AsGd2O5 [P4/n, no. 85] / r2SCAN / bulk modulus: 151 GPa
BaSi4O9 [P-6c2] / HSE06 / calculated band gap: 6.2 eV
Lu2O5Ti [Cmcm, no. 63] / HSE06 / volume: 14 Å³/atom
CsKAg2Te2 [P-3m1] / PBEsol, with HSE06's band energies / weighted hole mobility, the mobility times the density-of-states mass to the power 3/2: 52 cm²/(V s) / hole mobility in the basal plane, where the crystal is tetragonal, trigonal or hexagonal: 340 cm²/(V s)
orthorhombic distrontium germanide [Pnma, no. 62] / r2SCAN / density: 4.08 g/cm³ / energy above competing phases: -59 meV/atom / cohesive energy: 3.14 eV/atom
Ta2CrB2 [P4/mbm] / Meep, on r2SCAN / wire-grid extinction ratio at 365 nm: 38.7 dB / wire-grid transmittance at 365 nm: 63 %
P2S6Sn [R3, no. 146] / vdW-DF-cx / calculated band gap of a free layer: 1.34 eV
C3Sc4 [I-43d, no. 220], temperature: 300, mass of: Sc, mass: 300.0 / Boltzmann equation in r2SCAN+rVV10, with Sc's mass set to 300 / mean lattice thermal conductivity at 300 K by the Boltzmann equation in r2SCAN, with one element's mass changed: 9.63 W/(m K) / lattice thermal conductivity in its best direction at 300 K by the Boltzmann equation in r2SCAN, with one element's mass changed: 9.63 W/(m K) / lattice thermal conductivity in its worst direction at 300 K by the Boltzmann equation in r2SCAN, with one element's mass changed: 9.63 W/(m K) / ratio of the best direction's lattice thermal conductivity to the worst's at 300 K by the Boltzmann equation in r2SCAN, with one element's mass changed: 1.00 / mean lattice thermal conductivity with one isotope of each element at 300 K by the Boltzmann equation in r2SCAN, with one element's mass changed: 9.68 W/(m K) / mean width of the phonons, as a share of their frequency, at 300 K by the Boltzmann equation in r2SCAN, with one element's mass changed: 1.03 %
Ti6O [P-31c], (2-1-12) surface / r2SCAN / surface energy: 2.3 J/m2
Sc2TiPt3 [Immm], (114) surface / r2SCAN / surface energy: 1.7 J/m2
YAl3Ge3 [P63mc] / r2SCAN / density: 4.25 g/cm³ / energy above competing phases: -5 meV/atom / cohesive energy: 4.14 eV/atom / states at Fermi level: 0.15 per eV per atom
N4Sr4Zr [P-1, no. 2] / r2SCAN+rVV10 / formation energy: -1.2 eV/atom
BaMg2O3 [Immm, no. 71] / Boltzmann equation in r2SCAN / share of the lattice thermal conductivity that is tunnelling between modes at 300 K by the Boltzmann equation in r2SCAN: 4.06 % / ratio of the best direction's lattice thermal conductivity to the worst's at 300 K by the Boltzmann equation in r2SCAN: 1.41 / lattice thermal conductivity in its worst direction at 300 K by the Boltzmann equation in r2SCAN: 7.90 W/(m K) / mean width of the phonons, as a share of their frequency, at 300 K by the Boltzmann equation in r2SCAN: 1.84 % / mean lattice thermal conductivity in r2SCAN at 300 K: 9.53 W/(m K)
Rb2S [Pnma], (210) surface / r2SCAN+rVV10 / surface energy: 0.4 J/m2
CoCuSc2Sn2 [P3m1, no. 156] / r2SCAN / largest atomic moment: 1.55 μB / magnetisation: 0.00 T / size of the spin polarisation at Fermi level: 0.00 % / lead of parallel spins over the best other order: -80 meV per magnetic atom
(103)-oriented AlFe3Si2 surface [P4/mmm, no. 123], non-spin-polarized / r2SCAN / work function: 4.8 eV
As3BiPd4 [Imm2, no. 44] / r2SCAN+rVV10, with independent particles / film's extinction coefficient k at 193 nm: 1.94 / film's refractive index n at 193 nm: 1.27 / thickness for an optical density of 3 at 193 nm: 57 nm
AlSbTeZn [R3m, no. 160] / full matrix elements in PBEsol, on HSE06's bands / electron mobility from full matrix elements: 1400 cm²/(V s)
Al2InN3 [Cmc21, no. 36] / r2SCAN with independent particles and HSE06's gap / Abbe number: 26.3 / spread of the onset of absorption between polarisations: 0.08 eV / electronic permittivity by independent particles: 4.64 / limiting solar efficiency of a film 500 nm thick: 0.4 % / absorption coefficient at 589 nm: 0.00 per μm
(010)-oriented calcium tantalum oxynitride surface [Pmc21, no. 26] / r2SCAN / surface energy: 1.2 J/m2
Bi2ClS4Sc [C2/m, no. 12] / AMSET without the carriers' screening of phonons (r2SCAN's bands fitted to HSE06's, with spin-orbit coupling) / share of polar phonons in the pure crystal's scattering of electrons at 300 K: 99 % / ratio of the best axis's peak power factor with electrons at 300 K by AMSET to the worst axis's at that doping: 2.4 / peak power factor with electrons at 300 K by AMSET along the best axis: 2.6 μW/(cm K²) / conductivity with 10¹⁹ electrons per cm³ at 300 K by AMSET: 63 S/cm / mobility with 10¹⁹ electrons per cm³ at 300 K by AMSET: 39 cm²/(V s)
CuGa3As2Te2 [P-4m2] / r2SCAN's bands fitted to HSE06's (with spin-orbit coupling) / band gap of the bands used, in HSE06 with spin-orbit coupling: 0.73 eV
Co21Sn2B6 [Fm-3m] / r2SCAN / largest atomic moment: 2.13 μB / magnetisation: 1.08 T / size of the spin polarisation at Fermi level: 51 % / lead of parallel spins over the best other order: 25 meV per magnetic atom; vs lab value: saturation moment per atom 0.514 μB (tau (Cr23C6 type), per Co atom, extrapolated to 0 K and infinite field)
wurtz-stannite Ag2HgGeS4 [Pmn21], (010) surface / r2SCAN+rVV10 / ionization energy: 5.6 eV
AgLi2 [P6/mmm, no. 191] / r2SCAN+rVV10 / plasma frequency along a: 6.66 eV / plasma frequency along b: 6.66 eV / plasma frequency along c: 6.69 eV / highest plasma frequency of any direction: 6.69 eV
Ba3CaO4 [R-3c] / TASK / calculated excess of the least direct gap over the band gap in TASK: 0.00 eV
Dy4MgS7 [Cm] / r2SCAN / volume: 22 Å³/atom
hexagonal Li2O2 [P63/mmc], (0001) surface / r2SCAN / surface energy: 1.0 J/m2
Au2CaO4 [I41/a, no. 88], bands: hse06, direction: fastest, kelvin: 300, field: 300, length: 50, mass: 1.0 / ensemble Monte Carlo (on r2SCAN's valleys corrected by HSE06, with an input set by hand) (remark: with an input chosen by hand, still rising where the simulation ends) / maximum drift velocity of electrons: 0.71 10⁷ cm/s
I3La4Sb2 [P-3m1, no. 164], start: r²SCAN / G0W0 from r2SCAN / quasiparticle weight Z at the Fermi level by G0W0 from r2SCAN: 0.65 / narrowing of the bands at the Fermi level by G0W0 from r2SCAN: -64 % / occupied bandwidth by G0W0 from r2SCAN: 1.42 eV
Mn3NSi [I4/mcm, no. 140] / r2SCAN / density: 6.02 g/cm³ / energy above competing phases: 123 meV/atom / cohesive energy: 4.24 eV/atom / states at Fermi level: 0.48 per eV per atom
InNTi2 MAX phase / r2SCAN+rVV10 / bulk modulus: 157 GPa